Computed values

LDA+U run on orthorhombic CaMo₂O₄ in Imma finished: theoretical energy gap between occupied and unoccupied states = 0.000 eV
HSE run on orthorhombic Cs₂CoSiO₄ in Cmc2₁, B substitutional on Si, 1 of 4 replaced finished: theoretical energy gap between occupied and unoccupied states = 1.625 eV, net spin magnetization integrated over the cell = 13 μB, largest on-site spin moment = 2.974 μB
HSE run on InGaO₃ II, P substitutional on In, 1 of 8 replaced finished: theoretical energy gap between occupied and unoccupied states = 1.640 eV
DD-RSH-CAM run on α-Zn₂SiO₄, Au substitutional on Zn (site 1 of 2), 1 of 12 replaced finished: theoretical energy gap between occupied and unoccupied states = 4.210 eV, net spin magnetization integrated over the cell = 1 μB, largest on-site spin moment = 0.512 μB
HSE run on orthorhombic Ga₄As₃Bi in Amm2 finished: theoretical energy gap between occupied and unoccupied states = 0.027 eV
GGA-PBEsol run on LiLa2RuO6 in P21/c (remark: not the ground state) finished: theoretical energy gap between occupied and unoccupied states = 0.196 eV, theoretical maximum gap around the Fermi energy = 0.201 eV
HSE run on tetragonal Sc₂MoO₆ in P4₂/mnm, neutral Sc vacancy, 36-site supercell finished: theoretical energy gap between occupied and unoccupied states = 1.865 eV, net spin magnetization integrated over the cell = 1 μB, largest on-site spin moment = 0.964 μB
HSE12 run on orthorhombic FeB₄O₇ in Cmcm, Al substitutional on Fe, 1 of 4 replaced finished: theoretical energy gap between occupied and unoccupied states = 0.565 eV, net spin magnetization integrated over the cell = 11 μB, largest on-site spin moment = 3.572 μB
HSE run on C54 RuAl₂, Y substitutional on Ru, 1 of 8 replaced finished: theoretical energy gap between occupied and unoccupied states = 0.000 eV
DD-RSH-CAM run on montebrasite (LiHAlPO₅), Sn substitutional on P, 1 of 4 replaced finished: theoretical energy gap between occupied and unoccupied states = 6.564 eV, net spin magnetization integrated over the cell = 1 μB, largest on-site spin moment = 0.844 μB
HSE run on rhombohedral HfGe₅N₈ in R3̄m, neutral N vacancy (next to 4 Ge), 28-site supercell finished: theoretical energy gap between occupied and unoccupied states = 0.000 eV
HSE run on CsKCdSn in Amm2, neutral Cd-on-Sn antisite (site 2 of 2), 32-atom cell (remark: doubtful) finished: theoretical energy gap between occupied and unoccupied states = 0.137 eV
HSE run on CaF2 in Fm-3m, Ru substituting for Ca, 1 in 8 (remark: doubtful: the cell's symmetry or starting geometry may have kept it from a lower structure) finished: theoretical energy gap between occupied and unoccupied states = 2.101 eV
GGA-PBEsol run on monoclinic Pb₈S₅Se₃ in P2/m finished: theoretical energy gap between occupied and unoccupied states = 0.142 eV
r2SCAN+D3(BJ) run on tetragonal In₂Ga₅Sb₇ in I4̄m2, Hg substitutional on Ga (site 2 of 3), 1 of 10 replaced finished: theoretical energy gap between occupied and unoccupied states = 0.000 eV
DFT-LDA run on tetragonal CdIn₂SiAs₄ in I4̄2m, neutral Cd-on-In antisite, 32-site supercell finished: theoretical energy gap between occupied and unoccupied states = 0.000 eV
GGA-PBEsol run on orthorhombic FeSi₂ in Cmce, Br substitutional on Fe (site 1 of 2), 6.25% Br doping (remark: doubtful: the moment doesn't fit the electron count, so bands are partly filled on this k-mesh) finished: theoretical energy gap between occupied and unoccupied states = 0.000 eV
GGA-PBEsol run on orthorhombic Cu₂HgSnSe₄ in Pmn2₁ (remark: doubtful: the k-points may have missed a band edge, or a crossing of bands) finished: theoretical energy gap between occupied and unoccupied states = 0.036 eV
r²SCAN run on trigonal In₆N₂P₃As in P3m1, S substitutional on N (site 2 of 2), 1 of 8 replaced (remark: doubtful: the moment doesn't fit the electron count, so bands are partly filled on this k-mesh) finished: theoretical energy gap between occupied and unoccupied states = 0.000 eV
MS1 run on cubic Nb₃Al₂C in P4₁32 finished: theoretical energy gap between occupied and unoccupied states = 0.000 eV
optB88-vdW run on monoclinic Ga₂Al₄P₃Sb₃ in Pm finished: theoretical energy gap between occupied and unoccupied states = 0.121 eV
DFT-LDA run on trigonal B₆P₂AsSb₃ in P3m1, neutral Sb vacancy (site 1 of 3), 48-site supercell finished: theoretical energy gap between occupied and unoccupied states = 0.000 eV
r²SCAN run on CdO in R3m finished: theoretical energy gap between occupied and unoccupied states = 0.124 eV
HSE run on Sn4SeTe3 in P2/c finished: theoretical energy gap between occupied and unoccupied states = 0.018 eV